* α-cristobalite SiO₂(101) with a single-silanol surface concentration of 4.9 × 10¹⁴ cm⁻², reaction Zr-O-H* + InMe3 → Zr-O-InMe2* + CH4 (next cycle's ligand exchange; following O-H* + ZrCl4 → O-ZrCl3* + HCl and then O-ZrCl3* + H2O → O-ZrCl2(OH)* + HCl and then O-ZrCl2(OH)* + H2O → O-ZrCl(OH)2* + HCl and then O-ZrCl(OH)2* + H2O → O-Zr(OH)3* + HCl; the grafted Zr is bonded to one O and one OH of the surface), cell area 1.63 nm²: RPBE//r2SCAN+rVV10 (remark: r2SCAN+rVV10 missed its lab check on barriers; other bonds change too) reverse barrier (from the adsorbed products) 1.78 eV
* bare Rh(111) substrate, ordered monolayer of the alkyne C8H6 (R-C≡CH → RCC* + ½ H2, R = phenyl): rev-vdW-DF2 (remark: not checked against measurements; a small difference, which magnifies errors) reaction energy per added molecule (on going from 3.22 to 4.02 per nm², negative if favourable) -2.6 eV, reaction energy per added molecule (on going from 4.02 to 4.60 per nm², negative if favourable) -1.0 eV
* MoO₂Br₂ on the Si-terminated tetragonal MoSi₂(112) surface at an initial I coverage of 5.6 atoms/nm², supercell area of 1.24 nm²: RPBE//rev-vdW-DF2 (remark: the same calculation in rev-vdW-DF2 missed its lab check on clean surfaces; the surface itself rearranges; the layer rearranges into a higher form than its reference, and a lower one may exist; an adsorbed state may be short-lived; the search may have missed a lower arrangement of the layer) change in adsorption energy from the clean surface (positive if weaker) 1.95 eV
* Si dangling bond backed by N_2O, with added H, in the interface region of Si₂N₂O on a Si(001) substrate, a-Si₂N₂O side of interface 2, d = 3.4 Å: HISS (remark: one site in one model; a lower structure may be missing; not checked against measurements) binding energy (positive if bound) relative to a free H atom (Fermi level at mid-gap of Si) 2.51 eV, binding energy (positive if bound) relative to a free H atom (Fermi level at the CBM of Si) 3.22 eV